ordered Si0.5Ge0.5 (P-6m2), at 1.5 GPa
functional: HSE
volume: 21.0 Å³/atom

Ca6SnO8 (Fm-3m), at 4.5 GPa
functional: DFT-LDA
volume: 13.3 Å³/atom

ordered SiTe0.5S1.5 (Cm)
functional: rVV10
volume: 27.7 Å³/atom

CdGeN2 (R-3m)
functional: PET-OMAD-S (machine-learned potential)
volume: 16.0 Å³/atom